- Cd₂AuZn₃ (space group No. 166): MACE-MPA-0 (machine-learned potential) formation energy from the elements -0.09 eV atom⁻¹
- BaIrNiCu (space group No. 160), +1.6% biaxial strain in the (0001) plane: HISS near-Fermi-level density of states (DOS, window half-width ≈ 0.2 eV) 0.257 states/eV per atom, ⟨vF⟩ 5.959 10⁵ m/s, E(ε) − E(0) 9.617 meV atom⁻¹, average in-plane stress (tensile positive) 4.529 GPa
- Mg2Co3In (space group Cmmm): optB88-vdW near-Fermi-level density of states (DOS, window half-width ≈ 0.2 eV) 1.264 states/eV per atom, maximum site-projected spin moment 0.000 μ_B
- InGaY₂N₄ (space group No. 160), +3.6% uniaxial strain along [11-20]: GGA-PBEsol (remark: doubtful) low-frequency dielectric constant 14.6